With r2SCAN on HSE06 geometries, we obtain for a nickel interstitial defect (Niᵢ) in baddeleyite-type HfO₂ (+3 charge state, S = 1/2, symmetry close to C1) a total spin population on the Hf atoms of 0.00 electrons, a total spin population on the Ni atoms of 0.85 electrons and a total spin population on the O atoms of 0.14 electrons.